First-principles data

According to DFT-PBEsol, TiLiPO (space group Pmma, No. 51) has a formation energy per atom of -1.72 eV atom⁻¹.

According to DFT-PBEsol, V3GaC (space group Pm-3m) has a formation energy per atom of -0.32 eV atom⁻¹.

At the RPA@r²SCAN level, Au2Rh7 (space group P-31m, No. 162) (remark: doubtful: it includes the strain energy of another functional's geometry) shows a formation energy per atom of 0.12 eV atom⁻¹.

According to DFT (LDA), Zr4C3P (space group R-3m, No. 166) has a formation energy per atom of -1.06 eV atom⁻¹.

According to DFT-PBEsol, GeIrF6 (space group R-3, No. 148) has a formation energy per atom of -1.66 eV atom⁻¹.

At the rMS-RPBEl level, Zr2Ag2Ga3Sn (space group Fmmm) (remark: doubtful: it includes the strain energy of another functional's geometry) shows a formation energy per atom of -0.42 eV atom⁻¹.

At the r²SCAN+D3(BJ) level, ScSeCl (space group Pmmn, No. 59) shows a formation energy per atom of -2.20 eV atom⁻¹.

At the DFT-PBEsol level, AlCuF6 (space group P3, No. 143) (remark: doubtful) shows a formation energy per atom of -2.42 eV atom⁻¹.